r2SCAN+rVV10 predicts that an MFM capacitor at V = 0 (film: Pca21 Hf0.5Zr0.5O2 (001), both electrodes: TaN (111) with Ta termination) (8 cation planes thick, ordered alloy, rock-salt TaN strained to fit the film, abrupt single-domain model, polarization counted from cubic fluorite, with 1/2 O added and 1/2 H added for each outermost cation at its top interface, polarized away from the top interface) (remark: not checked against measurements; an electrode reconstructed) has a film-center-to-bulk ratio of out-of-plane polarization of 124 %. r2SCAN+rVV10 predicts that a wurtzite-phase AlN (0001) layer between two grounded Ti-terminated TiN (111) contacts (8 cation planes thick, rock-salt TiN strained to fit the film, abrupt single-domain model, with 1/3 N added for each outermost cation at its top interface, polarized away from the top interface) (remark: not checked against measurements) has a film-center-to-bulk ratio of out-of-plane polarization of 99 %.